DFT results

Crystal	Symmetry	Method	Result	expt.
barium boride (BaB6)	Pm-3m, no. 221	PBE	polycrystalline shear modulus in the Voigt-Reuss-Hill approximation 130.2 GPa; polycrystalline Young's modulus (Hill) 300.5 GPa; C11 381.5 GPa; C12 26.49 GPa; C44 105.6 GPa; VRH Poisson's ratio 0.154	Young's modulus = 385 GPa (298 K)
GaB2P3	P3m1, no. 156	PET-MAD-S 1.6 (machine-learned potential)	polycrystalline shear modulus in the Voigt-Reuss-Hill approximation 97.25 GPa; polycrystalline Young's modulus (Hill) 232.2 GPa; C11 248.1 GPa; C12 50.11 GPa; C13 56.47 GPa; C33 324.8 GPa	-
B2 CaCd	Pm-3m	MACE-MPA-0 (machine-learned potential)	polycrystalline shear modulus in the Voigt-Reuss-Hill approximation 17.75 GPa; polycrystalline Young's modulus (Hill) 43.75 GPa; C11 42.20 GPa; C12 19.74 GPa; C44 24.13 GPa; VRH Poisson's ratio 0.232	-
BaAlGeH	P3m1	PBEsol	polycrystalline shear modulus in the Voigt-Reuss-Hill approximation 39.97 GPa; polycrystalline Young's modulus (Hill) 95.08 GPa; C11 129.5 GPa; C12 29.88 GPa; C13 26.14 GPa	-